First-principles data

* Ni7In3 (C2/m), (100) surface plane, 19.5 Å slab: r2SCAN+rVV10 work function 4.43 eV
* BiTeSe4 (P2/m), nanosheet, 1L: DFT-LDA work function 5.71 eV
* Fe2Co3, (0001)-oriented film, approx. thickness: 8 Å, orientation: {111} (parent cubic basis): N12 work function 4.04 eV
* MgPdGa (Pnma), (100) surface, 11.6 Å film: MGGAC work function 3.82 eV
* CaPdAgSi2 (I-4m2), (100) surface plane, 6.3 Å slab: HSEsol work function 4.22 eV
* CrRu3 (P6_3/mmc), (0001) surface plane, 6.3 Å slab: r2SCAN meta-GGA (remark: doubtful) work function 4.66 eV
* ScTiN (Pnma), (100) surface, 10.6 Å film: MS-PBEl (remark: doubtful: the cells may differ in a second way, such as a distortion that only some of them made, so their differences needn't come from the stated change) work function 3.21 eV
* Ru5Ni2 (R-3m), (10-11) surface, 11.4 Å film: r2SCAN+SOC work function 4.74 eV
* Zr3NO (R-3), (0001) surface, 20.8 Å film: r2SCAN meta-GGA work function 4.15 eV
* TiNiGeSi (Pmn2_1), (100) surface plane, 5.8 Å slab: MS1 work function 4.42 eV
* Ba2Au6AgZn (C2/m), (010) surface plane, 6.9 Å slab: r2SCAN meta-GGA work function 3.79 eV
* KPtF6 (potassium hexafluoroplatinate(V)) (R-3m), (11-20) surface plane, 7.6 Å slab: r2SCAN meta-GGA work function 8.65 eV
* MnFe2Co3 (P4/mmm), (110) surface, 8.0 Å film: r2SCAN meta-GGA work function 4.82 eV
* NbTe2 (niobium ditelluride), indium atom occupying a niobium lattice site in a sheet, 1 out of 12: r2SCAN meta-GGA work function 5.18 eV
* TiAu2Cu (P4/mmm), (110) surface plane, 8.4 Å slab: DFT (PBEsol) work function 4.62 eV
* BaGaSbF (P4/nmm), (100) surface plane, 7.2 Å slab: TM (remark: doubtful) work function 3.01 eV
* LaPt, (110)-oriented film, ca. 13 Å thick: PBEsol+U work function 3.29 eV
* HfZr2S6, antimony atom occupying a hafnium lattice site in a sheet, 1 out of 4: DFT (PBEsol) work function 6.12 eV
* ZrTa5Mo6 (Immm), (001) surface plane, 6.8 Å slab: r2SCAN meta-GGA work function 4.79 eV
* Ti2ZnGe3 (Amm2), (110) surface, 7.7 Å film: BEEF-vdW work function 4.40 eV
* Ta3WMo2 (P4/mmm), (110) surface plane, 4.5 Å slab: r2SCAN meta-GGA work function 4.63 eV
* Pd4Te (P-42_1c), (110) surface plane, 7.6 Å slab: HISS work function 4.72 eV
* Pd2AuZn, (110) film, about 9 Å thick, with Cu for the outermost Au: HSE06 hybrid DFT work function 4.51 eV
* CaYZn4 (Immm), (100) surface plane, 6.6 Å slab: r2SCAN meta-GGA work function 3.33 eV